DFT results

Q: What does r2SCAN meta-GGA give for an In atom (neighbours O at 2.10, 2.14, 2.21, 2.27, 2.33 and 2.45 Å; nearest metal In at 3.15 Å) in melt-quenched amorphous InGaZnO4 (quench rate 270 K/ps) (melt-quench model no. 6, without defects) (remark: not checked against measurements; a learned potential made the glass)?
A: The initial-state In 1s core-level shift (CLS) from the mean In binding energy in the defect-free film is 0.29 eV.

Task: estimate the r2SCAN meta-GGA result for an In atom (neighbours O at 2.06, 2.12, 2.13, 2.13 and 2.27 Å; nearest metal Zn at 2.90 Å) in a-In–Ga–Zn–O with cation ratio In:Ga:Zn = 1:1:2 (melt-quench model no. 2, without defects) (remark: not checked against measurements; a learned potential made the glass).
Answer: initial-state In 1s core-level shift (CLS) from the mean In binding energy in the defect-free film -0.22 eV

Task: estimate the r2SCAN meta-GGA result for an In atom (bonded to 6 O; 3.60 Å from the defect) at interstitial H (charge +1; as a hydroxyl; nearest metals Ga at 2.5 Å, In at 2.7 Å, Ga at 2.9 Å, Ga at 3.2 Å and In at 3.2 Å) in amorphous In-Ga mixed oxide with a molar In-to-Ga ratio of 3:1 (remark: not checked against measurements; a learned potential made the glass; without the cell's charged background, about 0.2 eV higher per unit of positive charge; with the core hole its sign may differ).
Answer: initial-state In 1s core-level shift (CLS) from the mean In binding energy in the defect-free film -0.13 eV and initial-state chemical shift of the In 1s XPS binding energy from the same atom's defect-free value 0.12 eV

Q: What does r2SCAN meta-GGA give for an In atom (bonded to 6 O; 2.91 Å from the defect) at interstitial H (charge +1; as a hydroxyl; nearest metals Zn at 2.2 Å, In at 2.6 Å, In at 2.7 Å, In at 2.8 Å and In at 2.9 Å) in a-In–Ga–Zn–O with cation ratio In:Ga:Zn = 10:1:1 (remark: not checked against measurements; a learned potential made the glass; without the cell's charged background, about 0.2 eV higher per unit of positive charge; with the core hole its sign may differ)?
A: The initial-state In 1s core-level shift (CLS) from the mean In binding energy in the defect-free film is 0.09 eV and the initial-state chemical shift of the In 1s XPS binding energy from the same atom's defect-free value is 0.35 eV.

Task: estimate the r2SCAN meta-GGA result for an In atom (neighbours O at 2.03, 2.12, 2.25, 2.26 and 2.59 Å; H at 1.96 Å; nearest metal Ga at 2.95 Å; 1.96 Å from the defect) at an O vacancy holding two H (charge +2; as one H on metal and a hydroxyl; the missing O was bonded to 2 In and 1 Zn; nearest metals In at 2.0 Å, In at 2.1 Å, Zn at 2.3 Å, In at 3.2 Å and Zn at 3.3 Å) in a-In–Ga–Zn–O with cation ratio In:Ga:Zn = 5:1:3 (remark: not checked against measurements; a learned potential made the glass; without the cell's charged background, about 0.2 eV higher per unit of positive charge; with the core hole its sign may differ).
Answer: initial-state In 1s core-level shift (CLS) from the mean In binding energy in the defect-free film 0.93 eV and initial-state chemical shift of the In 1s XPS binding energy from the same atom's defect-free value 0.42 eV

Task: estimate the r2SCAN meta-GGA result for an In atom (with a share of the trapped electrons; neighbours O at 2.06, 2.15 and 2.17 Å; nearest metal In at 2.78 Å; 2.25 Å from the defect) at interstitial H (charge -1; as a hydroxyl; nearest metals In at 2.3 Å, In at 2.7 Å, Zn at 2.8 Å, In at 2.8 Å and Zn at 3.0 Å) in amorphous In-Zn mixed oxide with a molar In-to-Zn ratio of 1:1 (remark: not checked against measurements; a learned potential made the glass; it may ionize in a larger cell; metals trap two of the electrons, and in HSE06 such forms are almost never as stable as charge +1; includes a lasting rearrangement of the glass; without the cell's charged background, about 0.2 eV higher per unit of positive charge; with the core hole its sign may differ).
Answer: initial-state In 1s core-level shift (CLS) from the mean In binding energy in the defect-free film 0.44 eV and initial-state chemical shift of the In 1s XPS binding energy from the same atom's defect-free value 0.06 eV

Task: estimate the r2SCAN meta-GGA result for an In atom (bonded to 6 O; 3.24 Å from the defect) at interstitial H (charge -1; as H on metal; nearest metals In at 1.8 Å, In at 2.5 Å, In at 2.9 Å, In at 3.2 Å and Zn at 3.3 Å) in a-In–Ga–Zn–O with cation ratio In:Ga:Zn = 2:1:3 (remark: not checked against measurements; a learned potential made the glass; usually not the lowest form at this charge; without the cell's charged background, about 0.2 eV higher per unit of positive charge; with the core hole its sign may differ).
Answer: initial-state In 1s core-level shift (CLS) from the mean In binding energy in the defect-free film 0.05 eV and initial-state chemical shift of the In 1s XPS binding energy from the same atom's defect-free value -0.55 eV

Q: What does r2SCAN meta-GGA give for an In atom (bonded to 5 O; 3.44 Å from the defect) at an O vacancy holding one H (charge -1; as H on metal; the missing O was bonded to 3 In; nearest metals In at 1.7 Å, In at 1.9 Å, In at 2.4 Å, Ga at 3.4 Å and In at 3.4 Å) in amorphous In-Ga mixed oxide with a molar In-to-Ga ratio of 1:1 (remark: not checked against measurements; a learned potential made the glass; metals trap two of the electrons, and in HSE06 such forms are almost never as stable as charge +1; without the cell's charged background, about 0.2 eV higher per unit of positive charge; with the core hole its sign may differ)?
A: The initial-state In 1s core-level shift (CLS) from the mean In binding energy in the defect-free film is 0.01 eV and the initial-state chemical shift of the In 1s XPS binding energy from the same atom's defect-free value is -0.06 eV.

Task: estimate the r2SCAN meta-GGA result for an In atom (bonded to 5 O; to 6 O without the defect; 2.85 Å from the defect) at an O vacancy (charge +2; the missing O was bonded to 3 In and 1 Zn; nearest metals Zn at 1.9 Å, In at 2.1 Å, In at 2.4 Å, In at 2.9 Å and In at 3.3 Å) in amorphous In-Zn oxide (In:Zn = 2:1) (remark: not checked against measurements; a learned potential made the glass; includes a lasting rearrangement of the glass; without the cell's charged background, about 0.2 eV higher per unit of positive charge; with the core hole its sign may differ).
Answer: initial-state In 1s core-level shift (CLS) from the mean In binding energy in the defect-free film -0.15 eV and initial-state chemical shift of the In 1s XPS binding energy from the same atom's defect-free value 0.30 eV

Q: What does r2SCAN meta-GGA give for an In atom (bonded to 6 O; 2.66 Å from the defect) at interstitial H (charge +1; as a hydroxyl; nearest metals In at 2.7 Å, In at 2.7 Å, In at 2.8 Å, In at 3.0 Å and In at 3.1 Å) in a-In–Ga–Zn–O with cation ratio In:Ga:Zn = 4:1:1 (remark: not checked against measurements; a learned potential made the glass; the structure isn't a minimum in HSE06; includes a lasting rearrangement of the glass; without the cell's charged background, about 0.2 eV higher per unit of positive charge; with the core hole its sign may differ)?
A: The initial-state In 1s core-level shift (CLS) from the mean In binding energy in the defect-free film is 0.55 eV and the initial-state chemical shift of the In 1s XPS binding energy from the same atom's defect-free value is 0.26 eV.

Task: estimate the r2SCAN meta-GGA result for an In atom (bonded to 5 O; 2.69 Å from the defect) at interstitial H (charge +1; as a hydroxyl; nearest metals In at 2.6 Å, In at 2.7 Å, In at 2.7 Å, Zn at 2.9 Å and Ga at 3.0 Å) in a-In–Ga–Zn–O with cation ratio In:Ga:Zn = 3:1:2 (remark: not checked against measurements; a learned potential made the glass; the structure isn't a minimum in HSE06; without the cell's charged background, about 0.2 eV higher per unit of positive charge; with the core hole its sign may differ).
Answer: initial-state In 1s core-level shift (CLS) from the mean In binding energy in the defect-free film 0.03 eV and initial-state chemical shift of the In 1s XPS binding energy from the same atom's defect-free value -0.12 eV

Task: estimate the r2SCAN meta-GGA result for an In atom (neighbours O at 2.05, 2.09, 2.10 and 2.16 Å; nearest metal Ga at 3.17 Å; 2.1 Å from the defect) at an O vacancy (charge +2; the missing O was bonded to 2 In, 1 Ga and 1 Zn; nearest metals In at 2.1 Å, Ga at 2.2 Å, Zn at 2.5 Å, Zn at 3.6 Å and In at 3.6 Å) in a-In–Ga–Zn–O with cation ratio In:Ga:Zn = 1:3:2 (remark: not checked against measurements; a learned potential made the glass; without the cell's charged background, about 0.2 eV higher per unit of positive charge; with the core hole its sign may differ).
Answer: initial-state In 1s core-level shift (CLS) from the mean In binding energy in the defect-free film 0.40 eV and initial-state chemical shift of the In 1s XPS binding energy from the same atom's defect-free value 0.51 eV